Formula	Symmetry	Theory	Remark	ΔE relative to Imm2 [meV/atom]
In3Se	R-3m, No. 166	SevenNet-0 (machine-learned potential)	doubtful	33.49